First-principles data

DFT (r2SCAN) run on Sc2Pd in Fd-3m, Lu_{Sc} (14-fold site), 1/16 substitution finished: substitution energy = 0.0 eV
optB88-vdW run on Ca8Bi5S in I-4, Pb_{Bi} (site 1 of 2), 1/10 substitution (remark: doubtful: it includes the strain energy of another functional's geometry) finished: substitution energy = 1.2 eV
N12 run on Na2NiGaF7 in Imma, Cd_{Na} (site 1 of 2), 1/8 substitution (remark: not the ground state; doubtful: it includes the strain energy of another functional's geometry) finished: substitution energy = 3.8 eV
optB88-vdW run on TaSn3S7Se in P3m1, Sb_{Ta}, 1/4 substitution (remark: doubtful: it includes the strain energy of another functional's geometry) finished: substitution energy = 1.7 eV
r²SCAN+D3(BJ) run on MgGa2Te4 in I-4, Bi_{Mg}, 1/5 substitution (remark: doubtful: a missing or small moment may come from starting with too little spin, or none) finished: substitution energy = 3.2 eV
BEEF-vdW run on Cd2Zn2Se3Te in C2, I_{Te}, 1/4 substitution finished: substitution energy = 0.5 eV
vdW-DF2 run on wurtz-stannite Ag2CdSnS4, Zn_{Ag}, 1/8 substitution (remark: doubtful: it includes the strain energy of another functional's geometry) finished: substitution energy = -0.7 eV
vdW-DF3-opt2 run on delafossite CuAlO2 in R-3m, Ir_{Al}, 1/7 substitution (remark: doubtful: it includes the strain energy of another functional's geometry) finished: substitution energy = 6.8 eV